Computed values

We ran DFT-r2SCAN on UPt6Sn in P4/mmm and found that its formation energy from the elements is -0.6 eV atom⁻¹.
We ran r²SCAN, without spin-orbit coupling, averaged at 300 K, over all directions on Cs$_3$RbTlAl$_3$S$_8$ in C2, #5 and found that its mean hole effective mass m$_h$* is 4.85 m_0.
When the Sc$_4$As$_3$Se (10$\bar{1}$0) surface in P$\bar{6}$m2, #187 is calculated with DFT-r2SCAN (remark: on the As side of (10−10), N next to Sc, H to As and Sc), the DFT-r2SCAN reaction barrier for NH$_3$ dissociation from the adsorbed molecular precursor is 0.91 eV, the TS energy for NH$_3$ bond scission calculated with the r2SCAN meta-GGA is -0.33 eV and the dissociative chemisorption energy of NH$_3$ with fragments on neighbouring sites at the r²SCAN level is -0.81 eV.
We ran r²SCAN+rVV10 on the ruthenium gallium antimonide RuGa$_2$Sb$_6$ in P$\bar{1}$, #2 and found that its ρ$_{calc}$ is 6.85 g/cm³, its energy relative to competing phases is 84 meV per atom and its cohesive energy is 3.39 eV atom⁻¹.
When NiAl$_3$ (nickel trialuminide) in C2/m, #12 is calculated with DFT-r2SCAN, the ρ$_{calc}$ is 3.97 g/cm³, the energy relative to competing phases is 33 meV per atom, the cohesive energy is 4.24 eV atom⁻¹ and the total DOS at the Fermi energy is 0.27 per eV per atom. In experiments on NiAl3 (Pnma), the density is 3.957 g/cm³ (X-ray).
When Ba2O(O2) in Pbcn is calculated with DFT-r2SCAN, the formation energy from the elements is -2.3 eV atom⁻¹.
We ran DFT-r2SCAN on the lanthanum thorium niobium oxide La$_5$ThNbO$_{12}$ in P1, #1 and found that its magnetic moment is 0.0 Bohr magnetons per atom.
We ran DFT-PBEsol on the actinium nickel boride AcNi$_2$B$_2$ in I4/mmm, #139 and found that its B$_0$ is 122 GPa.